| formula | case | functional | remark | quadrupole coupling C_Q of ¹⁷O [MHz] | field-gradient asymmetry η |
|---|---|---|---|---|---|
| amorphous InGaZnO₄ cooled from the melt at 270 K/ps | O atom (neighbours Ga at 1.79 Å (which has 4 O), Ga at 1.82 Å (4 O), In at 2.55 Å (4 O); 2.3 Å from the defect) at an O vacancy (charge 0; the missing O was bonded to 2 In and 1 Ga; nearest metals In at 1.0 Å, In at 2.2 Å, Ga at 2.9 Å, Ga at 3.4 Å and Zn at 3.7 Å) | HSE06 on r2SCAN geometries | such values missed their lab check; a learned potential made the glass; the structure isn't a minimum in HSE06 | -6.23 | 0.54 |